Simulation summary

formula	space group	case	method	remark	result
KNaTeBr6	P312	neutral Na interstitial, 27-atom cell, from the pure elements	MACE-MPA-0 (machine-learned potential)	-	formation energy -2.56 eV
La₃ZnIn₂ (10-10)	P-3m1, no. 164	film thickness 9.4 Å	LDA	-	work function 3.37 eV
LaScCu₄	P6/mmm, no. 191	neutral H at an interstitial site (Hᵢ), 24-atom host supercell	r²SCAN+SOC	-	density of states within about 0.4 eV of the Fermi level 0.652 states/eV per atom
ordered Cd₀.₈Hg₀.₂Se₀.₄Te₀.₆	Cm, no. 8	substitutional As impurity at the Te site (As_Te) (site 2 of 3), 1 out of 9	PBEsol	-	substitution energy 0.95 eV
HfTaV	P3m1, no. 156	-	PBEsol	-	reflectance at 589 nm 55.10 %; refractive index at 589 nm 2.951; extinction coefficient at 589 nm 3.268; refractive index at 193 nm 1.281; extinction coefficient at 193 nm 2.600
Mn₅Fe₇Pd₂Ni₂	Pm, no. 6	neutral Mn-on-Pd antisite defect (Mn_Pd) (next to 10 Fe and 2 Mn), 32-atom supercell, referenced to the pure elements	PET-OMat-S (machine-learned potential)	-	formation energy -0.25 eV
Mg7ReP4N12	P1	middle pair	HSE06	doubtful: two programs disagree under PBEsol	interaction energy of the pair (negative for attraction) -2.126 eV
WCo8	I4/mmm	-	PBEsol	-	density of states within about 0.4 eV of the Fermi level 1.263 states/eV per atom; spin polarisation near the Fermi level -43.76 %; largest spin moment on one atom 1.287 μB